| Formula | Space group | Theory | Electronic DOS at the Fermi energy [per eV per atom] |
|---|---|---|---|
| YSc2Al2 | Cmcm | r2SCAN | 0.62 |
| Pt4Pd4Hf | I4/mmm, No. 139 | r2SCAN | 1.11 |
| Pd6ZrCa | P4/mmm, No. 123 | r2SCAN | 0.39 |
| NdHg | Pm-3m | r2SCAN | 1.10 |
| CoGe13Si17P | Pm, No. 6 | r2SCAN | 0.024 |
| MgBa4Sb3O12 | Im-3m, No. 229 | r2SCAN | 0.075 |
| CuPt5Rh4 | P4/mmm, No. 123 | r2SCAN | 1.17 |
| Sn2Ag2MgSr | P-3m1, No. 164 | r2SCAN | 0.42 |
| Sr2CaPd | Cmcm | r2SCAN | 0.51 |
| WTi2Si2 | P4/mbm, No. 127 | r2SCAN | 0.31 |
| Hf5NbN6 | C2/m | r2SCAN | 0.26 |
| Au4MgY2Si3 | P-4m2, No. 115 | r2SCAN | 0.29 |
| RhNiCa2Sb2 | Ibam, No. 72 | r2SCAN | 0.56 |
| Pd9CuIn2 | P4/mmm | r2SCAN | 0.79 |
| Ca2AlSi2 | P4/mbm | r2SCAN | 0.42 |
| Yb2CdSe4 | Fd-3m | r2SCAN+rVV10 | 0.52 |